DFT results

SbAs [R3m] | WC | N(E) within ~0.2 eV of EF: 0.093 states/eV per atom
Ta2LuYO8 [P2] | DFT (PBE) | effective mass of electrons: 1.83 m₀
ordered InTe0.25S0.75, 2D form, in-plane strain: +2%, biaxial | PW91 (remark: doubtful) | VBM depth below vacuum: 5.67 eV
ZrHfSi2O8 [Pm], in the HfZrTi2O8 lattice | WC | theoretical min. direct gap: 2.184 eV
Mo3W2Nb [C2/m], (010) plane strained biaxially by +0.8% | PET-MAD-S 1.6 (machine-learned potential) | cell volume per atom: 16.3 Å³/atom
wurtzite Si0.5Ge0.5 | PBEsol+SOC (remark: doubtful: it includes the strain energy of another functional's geometry) | structural energy difference relative to the Cm form: 5.82 meV/atom
WSeTe, 2D form | DFT (PBE) | average nearest-neighbor distance: 2.611 Å | geometric thickness (center to center of the outermost atoms): 3.673 Å | cell length a: 3.441 Å | lattice parameter b: 5.945 Å | mean distance d_avg of the 6 nearest atoms from the W site: 2.647 Å
Fe4BiP [P4mm] | PW91 (remark: doubtful: it includes the strain energy of another functional's geometry) | formation enthalpy: 0.15 eV atom⁻¹